First-principles data

Calculations on calcite-type BGaO3 (gap: G0W0) with the Bethe-Salpeter equation (on r²SCAN's bands) yield a BSE-calculated electron–hole binding energy of the lowest-lying spin-singlet exciton of 0.521 eV, an energy of the first bright exciton relative to the lowest singlet exciton of 0.000 meV, a splitting between the lowest singlet and the first non-dark singlet of 0.000 meV, a total oscillator strength f_tot of the first bright exciton of 1.24 per nm³, an oscillator strength of the first bright exciton along its strongest polarization direction of 1.9 per nm³ and an exciton singlet–triplet splitting of 84.2 meV.

With the Bethe-Salpeter equation (on r²SCAN's bands), we obtain for perovskite CsCaH3 [Pm-3m] a BSE-calculated electron–hole binding energy of the lowest-lying spin-singlet exciton of 0.605 eV, an energy of the first bright exciton relative to the lowest singlet exciton of 37 meV, a total oscillator strength f_tot of the first bright exciton of 7.33 per nm³, an oscillator strength of the first bright exciton along its strongest polarization direction of 7.3 per nm³ and an exciton singlet–triplet splitting of 334.8 meV.

With the Bethe-Salpeter equation (on r²SCAN's bands), we obtain for rhombohedral CCuN [No. 160] a BSE-calculated electron–hole binding energy of the lowest-lying spin-singlet exciton of 0.613 eV, an energy of the first bright exciton relative to the lowest singlet exciton of 0.000 meV, a total oscillator strength f_tot of the first bright exciton of 2.68 per nm³ and an exciton singlet–triplet splitting of 228.1 meV.

Calculations on trigonal CsO8S2Sc [No. 164] with the Bethe-Salpeter equation (on r²SCAN's bands) yield a BSE-calculated electron–hole binding energy of the lowest-lying spin-singlet exciton of 1.606 eV, an energy of the first bright exciton relative to the lowest singlet exciton of 332 meV, a total oscillator strength f_tot of the first bright exciton of 0.80 per nm³ and an exciton singlet–triplet splitting of 37.8 meV.